Calculated properties

Compound; Symmetry; Case; Theory; Result
ScFeAl; Amm2, orthorhombic; -; r²SCAN with spin–orbit coupling; "magnetic anisotropy constant 0.017 MJ/m³; magnetic anisotropy energy 0.0050 meV per magnetic atom"
HfTe5; Cmcm; holes; HSE06 with spin–orbit coupling; "Seebeck coefficient at 300 K (doping 1e+18 per cm³) -7 μV/K; Seebeck coefficient at 300 K (doping 1e+20 per cm³) 70 μV/K"